Calculations on ordered Rb0.5Na0.5ScO2 (space group C2/m, No. 12) with r2SCAN meta-GGA yield a density of 4.00 g/cm³, an energy above competing phases of 71 meV/atom and a cohesive energy of 5.61 eV/atom.
Calculations on PtV2B2 (space group Cmmm, No. 65) with r2SCAN meta-GGA yield a density of 10.16 g/cm³, an energy above competing phases of 71 meV/atom, a cohesive energy of 6.21 eV/atom and a states at Fermi level of 0.55 per eV per atom.
Calculations on K2PtSe2 (space group Immm) with rev-vdW-DF2 yield a density of 5.36 g/cm³ and an energy above competing phases of -88 meV/atom.
Calculations on K2CdN12 (space group C2, No. 5) with r2SCAN meta-GGA yield a density of 2.11 g/cm³ and a cohesive energy of 3.89 eV/atom.
Calculations on RbClO4 (space group Cmcm, No. 63) with r2SCAN meta-GGA yield a density of 3.01 g/cm³, an energy above competing phases of 47 meV/atom and a cohesive energy of 2.92 eV/atom. When RbClO4 (orthorhombic, Pnma) is measured, the density is 3.014 g/cm³ (single crystal).
Calculations on AuCuK2Cl6 (space group C2/m, No. 12) with r2SCAN+rVV10 yield a density of 3.68 g/cm³, an energy above competing phases of 14 meV/atom and a cohesive energy of 3.08 eV/atom.
With vdW-DF-cx, we obtain for TlSbO2 (space group C2/c, No. 15) a density of 7.44 g/cm³ and an energy above competing phases of -14 meV/atom.
With r2SCAN meta-GGA, we obtain for CoNbC (space group Pnma, No. 62) a density of 8.87 g/cm³, an energy above competing phases of 268 meV/atom, a cohesive energy of 6.42 eV/atom and a states at Fermi level of 0.20 per eV per atom.
Calculations on Sr2SiS4 (space group P21/m, No. 11) with r2SCAN meta-GGA yield a density of 3.19 g/cm³ and a cohesive energy of 4.69 eV/atom. When it is measured, the density is 3.23 g/cm³ (monoclinic, X-ray density).
With optB86b-vdW, we obtain for PtTeI8 (space group P2, No. 3) a density of 5.91 g/cm³ and an energy above competing phases of 5 meV/atom.
Calculations on CuAlBr4 (space group P-42c) with r2SCAN+rVV10 yield a density of 4.08 g/cm³, an energy above competing phases of -13 meV/atom and a cohesive energy of 3.26 eV/atom.
With r2SCAN meta-GGA, we obtain for SrLi2SiS4 (space group I-42m, No. 121) a density of 2.61 g/cm³, an energy above competing phases of -25 meV/atom and a cohesive energy of 4.26 eV/atom. When SrLi2SiS4 (I-42m) is measured, the density is 2.661 g/cm³ (tetragonal, X-ray density).
Calculations on Sn3Sc4Li (space group P-31m, No. 162) with DFT (PBE) yield a density of 4.92 g/cm³, a cohesive energy of 4.04 eV/atom and a states at Fermi level of 0.58 per eV per atom.
Calculations on Si2As2H (space group Pbam) with r2SCAN meta-GGA yield a density of 3.22 g/cm³, an energy above competing phases of 58 meV/atom and a cohesive energy of 3.52 eV/atom.
Calculations on NaWF7 (space group R3m) with DFT (PBE) yield a density of 3.85 g/cm³, an energy above competing phases of -13 meV/atom and a cohesive energy of 4.69 eV/atom.
With DFT (PBE), we obtain for BaAu2SnS4 (space group C2221) a density of 6.02 g/cm³, an energy above competing phases of -24 meV/atom and a cohesive energy of 3.70 eV/atom. Experimentally, it has a density of 6.418 g/cm³ (X-ray density).
Calculations on ordered TlBr0.5Cl0.5 (space group Fm-3m, No. 225) with r2SCAN meta-GGA yield a density of 7.22 g/cm³, an energy above competing phases of 9 meV/atom and a cohesive energy of 2.77 eV/atom.
With r2SCAN meta-GGA, we obtain for AgLi2F4 (space group P21/c, No. 14) a density of 4.20 g/cm³ and a cohesive energy of 3.68 eV/atom.
Calculations on Co4I3Br9 (space group P1) with r2SCAN+rVV10 yield a density of 4.69 g/cm³, an energy above competing phases of 24 meV/atom and a cohesive energy of 2.79 eV/atom.
Calculations on LuHoO3 (space group R32, No. 155) with optB86b-vdW yield a density of 9.23 g/cm³ and an energy above competing phases of 41 meV/atom.
With r2SCAN meta-GGA, we obtain for ordered Mg0.5Zn0.5S (space group Pmc21, No. 26) a density of 3.03 g/cm³ and an energy above competing phases of 24 meV/atom.
Calculations on Ga2BaGe2 (space group Cmcm, No. 63) with r2SCAN meta-GGA yield a density of 5.80 g/cm³, a cohesive energy of 3.56 eV/atom and a states at Fermi level of 0.111 per eV per atom.
With r2SCAN meta-GGA, we obtain for CuSrTeF (space group P4/nmm, No. 129) a density of 5.98 g/cm³, an energy above competing phases of 11 meV/atom and a cohesive energy of 4.33 eV/atom.
Calculations on Li4Sr3Ge2N6 (space group C2/m) with r2SCAN meta-GGA yield a density of 4.39 g/cm³, an energy above competing phases of 35 meV/atom and a cohesive energy of 3.91 eV/atom.
Calculations on Cr2FeO7 (space group P1, No. 1) with r2SCAN+U yield a density of 3.03 g/cm³ and a states at Fermi level of 0.11 per eV per atom.
Calculations on Ir2SrGe2 (space group I4/mmm, No. 139) with r2SCAN meta-GGA yield a density of 10.77 g/cm³, an energy above competing phases of -98 meV/atom, a cohesive energy of 5.47 eV/atom and a states at Fermi level of 0.23 per eV per atom.
Calculations on antifluorite K2Te with r2SCAN meta-GGA yield a density of 2.50 g/cm³, an energy above competing phases of -179 meV/atom and a cohesive energy of 2.55 eV/atom. In experiments on K2Te (Fm-3m), the density is 2.52 g/cm³ (fluorite, pycnometric) and the cohesive energy is 2.52 eV per atom (heats of formation).
With r2SCAN meta-GGA, we obtain for Co4Nb3B7 (space group Cmcm, No. 63) a density of 7.62 g/cm³, a cohesive energy of 6.39 eV/atom and a states at Fermi level of 0.37 per eV per atom.
Calculations on SnMn2KO6 (space group Ama2, No. 40) with r2SCAN+rVV10 yield a density of 4.01 g/cm³, an energy above competing phases of 87 meV/atom and a cohesive energy of 4.83 eV/atom.
Calculations on YOCl (space group Pmmn) with optB86b-vdW yield a density of 3.55 g/cm³ and an energy above competing phases of 82 meV/atom.
With r2SCAN meta-GGA, we obtain for NiBaP2 (space group Pmma, No. 51) a density of 4.47 g/cm³, an energy above competing phases of 62 meV/atom and a cohesive energy of 4.24 eV/atom.
Calculations on CuBaSb (space group P63/mmc, No. 194) with DFT (PBEsol) yield a density of 6.38 g/cm³ and a states at Fermi level of 0.115 per eV per atom.